Formula  Case  Functional  Remark  Result
amorphous SiO2 surface at a coverage of 4.1 OH per nm²  Sn atom (in C2H6NSn; bonded to N, and to 3 O of the surface) of the adsorbed product of the step O-H* + (O)2Sn(NMe2)2* → (O)3Sn(NMe2)* + HNMe2 (earlier: Sn(NMe2)4 binds at O-H and loses NMe2 as HNMe2, then the grafted group loses NMe2 as HNMe2 to another O-H), coverage 0.69 × 10¹⁴ cm⁻²  PBEsol ΔSCF on r²SCAN+rVV10 geometries  its lab check passed, but had no case like this; one small patch, and a learned potential made the glass; the surface is metastable, as it has a lower form; its calibration, in a metal, may not carry over; the product may have lower forms  Sn 3d5/2 core-level binding energy (CLBE, from the surface's pre-adsorption vacuum level, aligned to one measured peak) 493.16 eV
fluorinated rutile SnO2(110), with 4.7 terminal F and 4.7 bridging F per nm²  surface Sn atom (bonded to 4 O and 2 F; 2.1 Å below the surface's top heavy atom; one of 6 alike)  r²SCAN ΔSCF on r²SCAN+rVV10 geometries  its lab check passed, but had no case like this; its calibration, in a metal, may not carry over  Sn 3d5/2 XPS binding energy on the vacuum scale with single-line experimental calibration 495.34 eV
amorphous Si3N4 with NH2 and NH surface densities of 4.3 and 4.3 nm⁻², respectively  Sn atom (bonded to 4 N, and to N of the surface) of intact adsorbed Sn(NMe2)4, coverage 0.86 × 10¹⁴ cm⁻²  HSE06 ΔSCF on r²SCAN+rVV10 geometries  its lab check passed, but had no case like this; one small patch, and a learned potential made the glass; the surface is metastable, as it has a lower form; partly dissociated, with a bond stretched by over 18%; its calibration, in a metal, may not carry over; a bond of the surface opens; less sure, as electrons probably drifted into a level that the hole pulls down  Sn 3d5/2 core-level binding energy (CLBE, from the surface's pre-adsorption vacuum level, aligned to one measured peak) 491.16 eV
Ru(0001) with a quarter monolayer of atomic oxygen adsorbed at hcp hollows in a (2×2) arrangement  Sn atom (bonded to O of the surface) of reacted SnCl4 (split into Cl3Sn (on O and Ru) and Cl (on Ru)), coverage 0.99 × 10¹⁴ cm⁻²  RPBE ΔSCF on r²SCAN+rVV10 geometries  its lab check passed, but had no case like this; its calibration, in a metal, may not carry over; other products may be lower  EB(Sn 3d5/2) (EF = 0, calibrated to one experimental line) 486.49 eV